Calculated properties

PBE0-D3(BJ)//ωB97X-D3(BJ) gives the gas-phase dissociative ionization e⁻ + Sb(tBu)Cl2 → SbCl2⁺ + tBu + 2 e⁻ (remark: not checked against measurements) an E_th (thermochemical, 0 K) of 10.46 eV.